DFT (PBEsol) run on Cd2SSe [R-3m], fixed Hg2SSe cell (remark: doubtful) finished: density of states N(E) averaged over approximately E_F ± 0.2 eV = 0.130 states/eV per atom
vdW-DF-C09 run on Zr4Pb4C5Ge3 [P3m1] finished: density of states N(E) averaged over approximately E_F ± 0.4 eV = 0.441 states/eV per atom